First-principles data

1. cubic Cu₄PdO₈ (F4̄3m, cubic): LDA net spin moment 0.00 μB per atom